Simulation summary

r²SCAN-D4//ωB97X-D3(BJ) gives the gas-phase reaction Zr(N(CH3)2)4 + cyclo[NHSiH2NHSiH2] → Zr(NHSiH2NHSiH2N(CH3)2)(N(CH3)2)3 (second reactant: a molecular model of a silazane ring of two Si; surface modeled: silicon nitride) (remark: not checked against measurements; a structure keeps a stray imaginary mode) an enthalpy of the singlet transition state for step 2 of 2 relative to the separated reactants at 298 K of -68.0 kJ/mol. PBE0-D3(BJ)//ωB97X-D3(BJ) gives the oxidative addition reaction RhCl(CO) + SiH2Cl2 → RhH(SiHCl2)Cl(CO) in the gas phase (remark: the same calculation in ωB97M-V missed its lab check on activation energies; a lower saddle may exist) an enthalpy of the transition state at 298 K relative to the separated reactants for step 2 of 2 on the triplet pathway of 36.2 kJ/mol. ωB97M-V//ωB97X-D3(BJ) gives the gas-phase silylation Ir(acac)(cod) + SiH4 → Ir(SiH3)(cod) + Hacac (Hacac: acetylacetone (enol), acac: acetylacetonate, cod: 1,5-cyclooctadiene) (remark: not checked against measurements) an enthalpy of the singlet transition state for step 1 of 2 relative to the separated reactants at 298 K of 14.8 kJ/mol. r²SCAN-D4//ωB97X-D3(BJ) predicts that the gas-phase ligand exchange Rh(C2H4)2(acac) + AlH3 → RhH(C2H4)2 + AlH2(acac) (acac: acetylacetonate) (remark: not checked against measurements) has an enthalpy of the singlet transition state for step 2 of 2 relative to the separated reactants at 298 K of -156.1 kJ/mol.